DFT results

[HSE06] Zr3TiSb2As2 in P-3m1, P3m1 order with 5% unlike pairs (remark: doubtful: it includes the strain energy of another functional's geometry): ΔE relative to the P3m1 ordered structure (20% unlike pairs) = 2.885 meV/atom
[SevenNet-0 (machine-learned potential)] MgCd2HgTe4 in P3m1, P3m1 order with 10% unlike pairs: ΔE relative to the P3m1 ordered structure (20% unlike pairs) = -0.423 meV/atom
[PET-OMat-S (machine-learned potential)] MgCdHg2Se4 in P3m1, P3m1 configuration, 40% heteroatomic pairs: ΔE relative to the P3m1 ordered structure (20% unlike pairs) = 3.112 meV/atom
[HSE06] NbMo2SiC4 in P3m1, P3m1 configuration, 10% heteroatomic pairs (remark: doubtful: it includes the strain energy of another functional's geometry): ΔE relative to the P3m1 ordered structure (20% unlike pairs) = 10.98 meV/atom
[LAK] HfWSi2C4 in P3m1, P3m1 configuration, 40% heteroatomic pairs (remark: doubtful: it includes the strain energy of another functional's geometry): ΔE relative to the P3m1 ordered structure (20% unlike pairs) = 76.39 meV/atom
[LDA] Y2H2BrI3 in P-3m1, P-3m1 configuration, 20% heteroatomic pairs (remark: doubtful: it includes the strain energy of another functional's geometry): ΔE relative to the P3m1 ordered structure (20% unlike pairs) = 0.026 meV/atom
[r²SCAN] Hf2ZrSiC4 in P3m1, P3m1 configuration, 10% heteroatomic pairs: ΔE relative to the P3m1 ordered structure (20% unlike pairs) = 0.751 meV/atom
[r²SCAN] Mg2CdZnS4 in P3m1, P3m1 configuration, 10% heteroatomic pairs: ΔE relative to the P3m1 ordered structure (20% unlike pairs) = -0.068 meV/atom
[HSE06] TaMoSi2C4 in P3m1, P3m1 configuration, 30% heteroatomic pairs (remark: doubtful: it includes the strain energy of another functional's geometry): ΔE relative to the P3m1 ordered structure (20% unlike pairs) = 64.32 meV/atom
[OFR2] W2MoSiC4 in P3m1, P3m1 configuration, 10% heteroatomic pairs (remark: doubtful: it includes the strain energy of another functional's geometry): ΔE relative to the P3m1 ordered structure (20% unlike pairs) = -34.34 meV/atom
[PBEsol] WTiSi2C4 in P3m1, P3m1 configuration, 40% heteroatomic pairs: ΔE relative to the P3m1 ordered structure (20% unlike pairs) = 59.24 meV/atom
[rMS-RPBEl] Ga4NP2As in P3m1, P3m1 configuration, 40% heteroatomic pairs (remark: doubtful: it includes the strain energy of another functional's geometry): ΔE relative to the P3m1 ordered structure (20% unlike pairs) = -1.005 meV/atom
[HSE06] ZrNb2Si2C5 in P3m1, P3m1 order with 30% unlike pairs (remark: doubtful: it includes the strain energy of another functional's geometry): ΔE relative to the P3m1 ordered structure (20% unlike pairs) = 22.16 meV/atom